Computed values

Crystal  System  Functional  Remark  IIR per cell (E ⊥ surface) [km/mol]
otherwise H-passivated Si(001)-(2×1) surface  band of the wag of H bonded to B and Si (mixed with the motion of the slab's own bonds; twist of BH2 bonded to two Si; one mode per cell) at the reacting site after the step B2H6(g) → BH3* + BH3(g) (at the two atoms of one dimer (bare Si and bare Si)), 2.4 nm² supercell  rev-vdW-DF2  not checked against measurements; the product may have lower forms; less sure, as it couples to atoms that were held  0.0